Computed values

Task: estimate the DFT (r2SCAN) result for alpha-MoHg<sub>2</sub>O<sub>4</sub>.
Answer: electronic contribution to the dielectric constant 6.17

Task: estimate the DFT (r2SCAN) result for triclinic SnHf<sub>3</sub>O<sub>8</sub> (P1, no. 1).
Answer: electronic contribution to the dielectric constant 4.46, lowest Γ-point optical vibrational wavenumber 103 cm⁻¹ and maximum phonon frequency ω<sub>max</sub> at Γ (with NAC) 781 cm⁻¹

Q: What does DFT (r2SCAN) give for monoclinic SnZrO<sub>4</sub> (P2/c, no. 13)?
A: The electronic contribution to the dielectric constant is 4.38, the lowest Γ-point optical vibrational wavenumber is 135 cm⁻¹, the maximum phonon frequency ω<sub>max</sub> at Γ (with NAC) is 753 cm⁻¹ and the average frequency of the IR-active modes is 256 cm⁻¹.

Task: estimate the DFT (r2SCAN) result for orthorhombic ZrHfO<sub>4</sub> (Cmmm, no. 65).
Answer: electronic contribution to the dielectric constant 4.52, lowest Γ-point optical vibrational wavenumber 111 cm⁻¹, maximum phonon frequency ω<sub>max</sub> at Γ (with NAC) 790 cm⁻¹ and average frequency of the IR-active modes 240 cm⁻¹

Q: What does DFT (r2SCAN) give for zircon-type VYO<sub>4</sub>?
A: The electronic contribution to the dielectric constant is 3.96, the lowest Γ-point optical vibrational wavenumber is 92 cm⁻¹ and the maximum phonon frequency ω<sub>max</sub> at Γ (with NAC) is 967 cm⁻¹.

Q: What does DFT (r2SCAN) give for Ca5Ge3O11 (P-1)?
A: The electronic contribution to the dielectric constant is 3.16, the lowest Γ-point optical vibrational wavenumber is 31 cm⁻¹ and the maximum phonon frequency ω<sub>max</sub> at Γ (with NAC) is 848 cm⁻¹.

Task: estimate the hybrid DFT (HSE06) result for monoclinic BaTeO<sub>3</sub> (P2<sub>1</sub>/m, no. 11).
Answer: electronic contribution to the dielectric constant 3.45, lowest Γ-point optical vibrational wavenumber 45 cm⁻¹ and maximum phonon frequency ω<sub>max</sub> at Γ (with NAC) 783 cm⁻¹

Q: What does r2SCAN+U give for trigonal NiCaTeO<sub>6</sub> (P312, no. 149)?
A: The electronic contribution to the dielectric constant is 4.91, the lowest Γ-point optical vibrational wavenumber is 186 cm⁻¹ and the maximum phonon frequency ω<sub>max</sub> at Γ (with NAC) is 724 cm⁻¹.

Task: estimate the HSE06, on the structure from r2SCAN+U result for orthorhombic NiTeO<sub>3</sub> (Pnma, no. 62).
Answer: electronic contribution to the dielectric constant 5.04

Q: What does HSE06, on the structure from r2SCAN give for orthorhombic CrYO<sub>3</sub> (Pnma, no. 62)?
A: The electronic contribution to the dielectric constant is 4.59.

Q: What does DFT (r2SCAN) give for ZrNbO4F (P2221)?
A: The electronic contribution to the dielectric constant is 4.27, the lowest Γ-point optical vibrational wavenumber is 98 cm⁻¹ and the maximum phonon frequency ω<sub>max</sub> at Γ (with NAC) is 930 cm⁻¹.

Task: estimate the hybrid DFT (HSE06) result for monoclinic Sc<sub>2</sub>GeO<sub>5</sub> (C2/c, no. 15).
Answer: electronic contribution to the dielectric constant 3.43, lowest Γ-point optical vibrational wavenumber 101 cm⁻¹ and maximum phonon frequency ω<sub>max</sub> at Γ (with NAC) 881 cm⁻¹

Task: estimate the HSE06, on the structure from r2SCAN result for orthorhombic ScGdO<sub>3</sub>.
Answer: electronic contribution to the dielectric constant 4.21

Q: What does DFT (r2SCAN) give for triclinic ordered Ba₀.₅Ca₀.₅O₂ (P1̄, No. 2)?
A: The electronic contribution to the dielectric constant is 3.32, the lowest Γ-point optical vibrational wavenumber is 61 cm⁻¹, the maximum phonon frequency ω<sub>max</sub> at Γ (with NAC) is 919 cm⁻¹ and the average frequency of the IR-active modes is 145 cm⁻¹.

Q: What does hybrid DFT (HSE06) give for tetragonal Hf<sub>2</sub>GeSiO<sub>8</sub> (I-4, no. 82)?
A: The electronic contribution to the dielectric constant is 3.98, the lowest Γ-point optical vibrational wavenumber is 146 cm⁻¹ and the maximum phonon frequency ω<sub>max</sub> at Γ (with NAC) is 964 cm⁻¹.

Task: estimate the DFT (r2SCAN) result for monoclinic Al<sub>2</sub>CaO<sub>4</sub> (P2<sub>1</sub>/m, no. 11).
Answer: electronic contribution to the dielectric constant 3.08, lowest Γ-point optical vibrational wavenumber 157 cm⁻¹ and maximum phonon frequency ω<sub>max</sub> at Γ (with NAC) 843 cm⁻¹

Task: estimate the DFT (r2SCAN) result for hexagonal La2O3 (P-3m1).
Answer: electronic contribution to the dielectric constant 4.45, lowest Γ-point optical vibrational wavenumber 102 cm⁻¹ and maximum phonon frequency ω<sub>max</sub> at Γ (with NAC) 558 cm⁻¹
In experiments on it, the electronic permittivity is 4 (from refractive index squared).

Q: What does DFT (r2SCAN) give for thortveitite-type Sc<sub>2</sub>Si<sub>2</sub>O<sub>7</sub>?
A: The electronic contribution to the dielectric constant is 3.33, the lowest Γ-point optical vibrational wavenumber is 139 cm⁻¹ and the maximum phonon frequency ω<sub>max</sub> at Γ (with NAC) is 1226 cm⁻¹.

Q: What does hybrid DFT (HSE06) give for rhombohedral TeO<sub>3</sub> (R-3c, no. 167)?
A: The electronic contribution to the dielectric constant is 4.13, the lowest Γ-point optical vibrational wavenumber is 237 cm⁻¹ and the maximum phonon frequency ω<sub>max</sub> at Γ (with NAC) is 918 cm⁻¹.

Task: estimate the HSE06, on the structure from r2SCAN+U result for MnFeSiO4 (Pnma).
Answer: electronic contribution to the dielectric constant 3.30

Task: estimate the hybrid DFT (HSE06) result for PbZrO3 (Pbam).
Answer: electronic contribution to the dielectric constant 5.25, lowest Γ-point optical vibrational wavenumber 26 cm⁻¹ and maximum phonon frequency ω<sub>max</sub> at Γ (with NAC) 789 cm⁻¹
Experimentally, PbZrO3 (Pbam) has an electronic permittivity of 4.8.

Q: What does hybrid DFT (HSE06) give for tetragonal ThSiO<sub>4</sub> (I4<sub>1</sub>/amd, no. 141)?
A: The electronic contribution to the dielectric constant is 3.36, the lowest Γ-point optical vibrational wavenumber is 123 cm⁻¹ and the maximum phonon frequency ω<sub>max</sub> at Γ (with NAC) is 1048 cm⁻¹.

Task: estimate the DFT (r2SCAN) result for La4B6O15 (C2/c).
Answer: electronic contribution to the dielectric constant 3.62, lowest Γ-point optical vibrational wavenumber 57 cm⁻¹ and maximum phonon frequency ω<sub>max</sub> at Γ (with NAC) 1158 cm⁻¹

Q: What does hybrid DFT (HSE06) give for monoclinic HfO2 (P21/c)?
A: The electronic contribution to the dielectric constant is 4.26, the lowest Γ-point optical vibrational wavenumber is 111 cm⁻¹ and the maximum phonon frequency ω<sub>max</sub> at Γ (with NAC) is 810 cm⁻¹.
Experimentally, HfO2 (phase not stated) has an electronic permittivity of 4 (refractive index squared).